Formula	Space group	System	Functional	Remark	Substitution energy E_sub [eV]
IrFe3	P4/mmm, tetragonal	platinum at the iridium position, 1 out of 8	r²SCAN+rVV10	-	-0.1
V4C2Si	Cmcm	Ge substituting for Si, 1 in 6	r²SCAN+D3(BJ)	-	0.5
Y2CuAl3	P3m1	Ag substituting for Cu, 1 in 4	DFT-HSE06	doubtful: it includes the strain energy of another functional's geometry	0.0
TiSe2O6	R3	Sc substituting for Ti, 1 in 4	r²SCAN+rVV10	doubtful: it includes the strain energy of another functional's geometry	0.7
Nb3Al2C	P4132	Se substituting for C, 1 in 4	DFT (LDA)	doubtful: it includes the strain energy of another functional's geometry	1.3
Ge3Si2	Imm2	Al substituting for Si (site 2 of 4), 1 in 20	SOGGA	doubtful: it includes the strain energy of another functional's geometry	0.6
ordered In0.125Ga0.875N	Pm, monoclinic	oxygen at the nitrogen position (site 7 of 8), 1 out of 16	DFT (LDA)	doubtful: it includes the strain energy of another functional's geometry	-1.1
KSn2I5	Fmmm	Al substituting for Sn, 1 in 8	AM05	doubtful: it includes the strain energy of another functional's geometry	1.0